Simulation summary

Mo self-diffusion along the Σ5 (001) twist grain boundary in bcc Mo
functional: PBEsol
remark: the same calculation in r2SCAN missed its lab check
molybdenum vacancy migration barrier in the [310] direction: 0.46 eV
molybdenum vacancy migration barrier in the [$\bar{1}$30] direction: 0.46 eV
E$_m$ of the Mo self-interstitial along [310]: 0.20 eV
E$_m$ of the Mo self-interstitial along [$\bar{1}$30]: 0.20 eV